Sr<sub>5</sub>CoSn<sub>3</sub>O<sub>12</sub> in Cm, no. 8 / r²SCAN / largest single-site spin moment (m<sub>max</sub>): 2.520 μ_B
Mn<sub>2</sub>FeP<sub>2</sub>O<sub>8</sub> in P2<sub>1</sub>/c, no. 14 / PBE+U / largest single-site spin moment (m<sub>max</sub>): 4.650 μ_B